Simulation summary

NiP$_2$F$_{12}$ [P-1, #2] by HSE => calculated monolayer band gap 6.36 eV
monoclinic HfO2 [P21/c], Mg on Hf's site next to Zr on Hf's site by HSE (remark: the host may rearrange around Mg_Hf–Zr_Hf(+1); a lower state of Mg_Hf–Zr_Hf(+1) may be missing) => ε(+/0) − E$_v$ 0.79 eV, E$_c$ − ε(+/0) 4.89 eV
Tm3FeSi3 [C2/m], neutral Tm vacancy, site 4i at 0.25 0 0.23, Tm-rich by r²SCAN => formation energy without structural relaxation 3.64 eV, change in the non-4f part of the net moment 0.4 μ_B
4H-MnSrO$_3$ [P6$_3$/mmc, #194], (10-12) facet, outermost layer half a plane of O, subsurface Mn, from the bulk band edges by r2SCAN+U => electron affinity χ 3.87 eV
Y2TeSe2 [Immm], Fe on Y's site, in the growth that favours it most by r2SCAN+rVV10 with HSE06 band edges => defect formation energy at the valence band maximum (q = +3) 2.29 eV, defect formation energy at the valence band maximum (q = +1) 1.63 eV, defect formation energy at the valence band maximum (q = 0) 1.75 eV, defect formation energy at the valence band maximum (q = -1) 2.71 eV, defect formation energy at the valence band maximum (q = -2) 4.91 eV, defect formation energy at the valence band maximum (q = -3) 7.79 eV
Ti$_6$Li$_2$O$_{13}$ [C2/m, #12], C-for-O substitution, on the 4i (0.3, 0, 0.57) site by r2SCAN with HSE06 band edges (remark: further charges may be stable) => ε(4+/2-) − E$_v$ 3.13 eV, E$_c$ − ε(4+/2-) 1.50 eV
Ti$_6$Si$_2$B [P-62m, #189], (10-10) facet, outermost layer Ti, subsurface Si by r²SCAN => surface energy 2.65 J/m²
Sr$_3$BaS$_4$ [P4/mmm, #123], (111) facet, outermost layer half a plane of BaS, subsurface SrS by r2SCAN+rVV10 => filled surface-state position with respect to the VB maximum 0.37 eV, half the trace of the surface stress tensor (tensile positive) 0.5 N/m